DFT results

When a two-dimensional (2D) nanosheet of Sb2Se2Te (R-3m) (number of layers: 3) is calculated with revPBE+D3(BJ), the valence band maximum below the vacuum level is 4.8 eV.